{"formula": "amorphous multicomponent oxide with In, Ga and Zn cations in a mole ratio of 3:2:1", "case": "O atom (bonded to 1 In, 2 Ga and 1 Zn; 2.13 Å from the defect) at interstitial H (charge -1; as H on metal; nearest metals In at 1.7 Å, In at 2.0 Å, Ga at 2.6 Å, Ga at 2.7 Å and Ga at 3.5 Å)", "xc": "DFT (r2SCAN)", "remark": "such values missed their lab check; a learned potential made the glass; usually not the lowest form at this charge", "quadrupole coupling C_Q of ¹⁷O [MHz]": -3.47, "field-gradient asymmetry η": 0.82}
{"formula": "film of SiO₂ on (001) Si₀.₇₅Ge₀.₂₅ fully strained to Si", "case": "interstitial H (charge +1; 4.5 Å into the amorphous SiO2 from the interface; nearest its centre are H at 0.0 Å, O at 1.0 Å and Si at 2.3 Å) in a stack", "xc": "PBEsol on HSE06 geometries", "remark": "atoms' shifts narrowly missed their lab check; one small model of the interface; the alloy is an ordered stand-in", "initial-state O 1s binding-energy shift caused by the defect (one atom 3.4 Å from the defect's centre) [eV]": 0.57, "initial-state O 1s binding-energy shift caused by the defect (one atom 3.5 Å from the defect's centre) [eV]": 1.31}
{"formula": "Si(nPr)(OMe)3 adsorbed on amorphous Si2N2O with 1.7 NH2, 3.4 OH and 3.4 NH per nm²", "case": "associative (non-dissociative) adsorption at 0.85 nm⁻²", "xc": "ωB97M-V//r2SCAN+rVV10", "remark": "not checked against measurements; one small patch, and a learned potential made the glass; the surface is metastable, as it has a lower form", "adsorption energy (negative if bound) [eV]": -0.97}
{"formula": "zinc-blende GaP", "sg": "F-43m", "case": "As on Ga's site, charge 0, atom: Ga with 4 P at 2.36 Å, 3.9 Å from the defect", "xc": "PBEsol ΔSCF on r2SCAN geometries", "remark": "such values missed their lab check, which had only other elements", "core-level Ga 2p binding-energy shift (relative to the perfect crystal) [eV]": 0.04}